{"compound": "RuO2 (ruthenium dioxide)", "space_group": "Pa-3, No. 205", "method": "LDA", "density of states within about 0.4 eV of the Fermi level [states/eV per atom]": 0.564}
{"compound": "A15 V3Pd", "system": "iridium incorporated on the vanadium sublattice, substitution level 1/24", "method": "HSEsol", "density of states within about 0.4 eV of the Fermi level [states/eV per atom]": 0.794}
{"compound": "Sr3CaFe4O12", "space_group": "Amm2, No. 38", "method": "HSE06", "density of states within about 0.4 eV of the Fermi level [states/eV per atom]": 0.071, "spin polarisation near the Fermi level [%]": 99.62, "largest spin moment on one atom [μB]": 3.608}
{"compound": "Hf3Ti4CN6", "space_group": "R3m, No. 160", "method": "TM", "density of states within about 0.4 eV of the Fermi level [states/eV per atom]": 0.355}
{"compound": "BaPd6Si4", "space_group": "P-6m2, No. 187", "system": "indium incorporated on the silicon sublattice (8-fold site), substitution level 1/12", "method": "r2SCAN+SOC", "density of states within about 0.4 eV of the Fermi level [states/eV per atom]": 0.386}
{"compound": "Sr2CuO3 (distrontium cuprate)", "space_group": "Immm, No. 71", "system": "bismuth incorporated on the strontium sublattice, substitution level 1/10", "method": "HSE06", "density of states within about 0.4 eV of the Fermi level [states/eV per atom]": 0.123}
{"compound": "CeIr2Sn2", "space_group": "Cmme, No. 67", "system": "lanthanum incorporated on the cerium sublattice, substitution level 1/6", "method": "r²SCAN", "remark": "doubtful: the cells may be in different spin or electronic states, so their differences needn't come from the stated change", "density of states within about 0.4 eV of the Fermi level [states/eV per atom]": 0.666, "spin polarisation near the Fermi level [%]": 25.75, "net spin moment of the cell [μB]": 4.898, "largest spin moment on one atom [μB]": 0.925}
{"compound": "Mo3Ag", "space_group": "Cmmm, No. 65", "system": "neutral silver-on-molybdenum antisite defect (8-fold site), supercell size: 36 atoms", "method": "SOGGA", "density of states within about 0.4 eV of the Fermi level [states/eV per atom]": 0.723}